## HfSnSe$_{4}$ in Imma, #74
PBEsol results
volume: 25.7 A^3/atom